Calculated properties

Calculations on V_O with 2 added F near the m-HfO<sub>2</sub>(001)/a-SiO<sub>2</sub> interface (5.9 Å from interface 1 in m-HfO<sub>2</sub>) with DFT (r2SCAN) (remark: one site in one model; shallow levels aren't counted; its depth differs with its charge) yield a stable charge with the Fermi level at the VBM of monoclinic HfO2 of 1 e and a stable charge with the Fermi level at the CBM of monoclinic HfO2 of 0.00 e.